Calculated properties

Formula, Method, Remark, TS Ru···C distance (bond cleavage) [angstrom], "ν_imag of the transition state (magnitude, slab frozen) [1/cm]", net QTAIM charge on the adsorbate in the transition state [e], Zero-point vibrational energy correction to the forward reaction barrier [eV]
the reaction RuCp(CO)2* → Ru(CO)2* + (Cp)* on Ru(10-11), rev-vdW-DF2, a much lower path may exist; DFT didn't follow the whole path, 2.16, 25, -0.89, -0.11